Sc/W co-substituted Pca2₁ Hf<sub>0.5</sub>Zr<sub>0.5</sub>O<sub>2</sub> (Sc on 12.5% of cation sites, W on 6.25% of cation sites) (stress-free, one quasi-random Hf13Zr13Sc4W2O64 cell) was studied in HSE06 (remark: not checked against measurements), where its computed band-gap energy (counting any defect levels) equals 3.93 eV. An Ir-on-Zr substitution in monoclinic zirconia [P2<sub>1</sub>/c, No. 14] (net spin 1 μB at charge 0 and 0 μB at charge -1) was studied in HISS (remark: such values missed their lab check), where its free-to-bound emission linewidth at 0 K (electron capture in charge state 0) equals 0.55 eV.